interfacial Pd in the Cu(111)/two-layer graphene coincidence supercell, most favourable site, one solute atom every 0.66 nm², surface cells coinciding 12:13, rotation angle 16.1°, graphene strained -1.5%/-1.5% | r²SCAN+rVV10 (remark: an idealized interface, with no sites tried inside the graphene) | shortest Pd-Cu distance from the solute: 2.56 Å | shortest Pd-C distance from the solute: 3.14 Å | Bader charge of the Pd solute: -0.37 e | Voronoi volume of the Pd solute: 14.8 Å³